{"compound": "TiRuIrSn", "space_group": "I-4m2", "system": "neutral Ru-on-Ti antisite, 32-atom cell", "method": "optB88-vdW", "density of states within about 0.4 eV of the Fermi level [states/eV per atom]": 0.418}
{"compound": "Mg3Pt2PdGa3", "space_group": "P31m, no. 157", "method": "OFR2", "density of states within about 0.4 eV of the Fermi level [states/eV per atom]": 0.329}
{"compound": "Sr3CaAg4", "space_group": "P4/mmm, no. 123", "method": "SOGGA", "density of states within about 0.4 eV of the Fermi level [states/eV per atom]": 0.698}
{"compound": "Cd4HgO5", "space_group": "C2/m", "system": "Cl substituting for O (next to 6 Cd), 1 in 15", "method": "optB88-vdW", "density of states within about 0.4 eV of the Fermi level [states/eV per atom]": 0.047}
{"compound": "Sc2Rh4ZnGa", "space_group": "P4/mmm", "system": "neutral Zn-on-Rh antisite, 32-atom cell", "method": "MS-B86bl", "density of states within about 0.4 eV of the Fermi level [states/eV per atom]": 0.270}
{"compound": "PdZn8", "space_group": "I4/mmm, no. 139", "system": "neutral interstitial H atom, 27-atom cell", "method": "HSE06", "density of states within about 0.4 eV of the Fermi level [states/eV per atom]": 0.208}
{"compound": "Mg2Co3Ga", "space_group": "R-3m, no. 166", "system": "neutral Mg-on-Ga antisite defect, 24-atom cell", "method": "TM", "density of states within about 0.4 eV of the Fermi level [states/eV per atom]": 0.573, "spin polarisation near the Fermi level [%]": -35.06, "net spin moment of the cell [μB]": 15.73, "largest spin moment on one atom [μB]": 1.412}
{"compound": "TaWCN", "space_group": "P-6m2, no. 187", "method": "r2SCAN", "density of states within about 0.4 eV of the Fermi level [states/eV per atom]": 0.169}
{"compound": "Ti4AuZn", "space_group": "P4/mmm, no. 123", "system": "Nb atom occupying a Ti lattice site (next to 8 Ti and 4 Zn), 1 in 16", "method": "r2SCAN+SOC", "density of states within about 0.4 eV of the Fermi level [states/eV per atom]": 0.717}
{"compound": "AuInSb", "space_group": "F-43m, no. 216", "system": "neutral In-on-Au antisite defect, 48-atom cell", "method": "OFR2", "density of states within about 0.4 eV of the Fermi level [states/eV per atom]": 0.519}
{"compound": "SrPt3P", "space_group": "C2/m, no. 12", "system": "K atom occupying a Sr lattice site, 1 in 6", "method": "HSE12s", "remark": "doubtful: the cells may differ in a second way, such as a distortion that only some of them made, so their differences needn't come from the stated change", "density of states within about 0.4 eV of the Fermi level [states/eV per atom]": 0.208}
{"compound": "ZrTiSe4", "space_group": "P2/m", "system": "Na substituting for Ti, 25% Na", "method": "r2SCAN+rVV10", "density of states within about 0.4 eV of the Fermi level [states/eV per atom]": 0.410}
{"compound": "Y2Au2Si3", "space_group": "P21/m", "system": "neutral Si vacancy (6-fold site), 28-atom cell", "method": "HSE06", "density of states within about 0.4 eV of the Fermi level [states/eV per atom]": 0.247}
{"compound": "TiMo2NbS8", "space_group": "Imm2, no. 44", "system": "neutral interstitial O atom, 24-atom cell", "method": "LDA", "density of states within about 0.4 eV of the Fermi level [states/eV per atom]": 0.251, "net spin moment of the cell [μB]": 0.001, "largest spin moment on one atom [μB]": 0.001}
{"compound": "Pt2Cu4Al9", "space_group": "R3, no. 146", "system": "Au atom occupying a Pt lattice site (site 2 of 2), 1 in 4", "method": "r2SCAN+SOC", "density of states within about 0.4 eV of the Fermi level [states/eV per atom]": 0.230}
{"compound": "Hf3RhCo2", "space_group": "P4/mmm, no. 123", "method": "AM05", "density of states within about 0.4 eV of the Fermi level [states/eV per atom]": 0.959, "spin polarisation near the Fermi level [%]": -3.79}